Simulation summary

[r2SCAN+rVV10] OH-terminated α-cristobalite SiO₂(101) with 4.9 single Si-OH groups per nm², band of the antisymmetric C-H stretch of CH3 bonded to N (the higher in wavenumber of 2 such; 3 modes per cell) at the reacting site before the step O-Hf(C5H5)(NMe2)2* → O-HfH(C5H5)(NMe2)* + MeN=CH2 (earlier: HfCp(NMe2)3 binds at O-H and loses NMe2 as HNMe2), in-plane cell area of 1.6 nm²: d_avg of the bonds involved in the stretching mode = 1.092 angstrom, axial component of the bond's Cartesian interatomic force constant = 29.9 eV/Å²
[rev-vdW-DF2] Si(001)-(2×1) slab with the remaining surface sites passivated by hydrogen, band of the Ge-B stretch of BH2 bonded to Ge and Si (mixed with the bend of SiH bonded to B and two Si; one mode per cell) at the reacting site after the step BH3(g) → BH2* + H* (at the two atoms of one dimer (bare Si and bare Ge)), in-plane cell area of 2.4 nm² (remark: the product may have lower forms): d_avg of the bonds involved in the stretching mode = 2.004 angstrom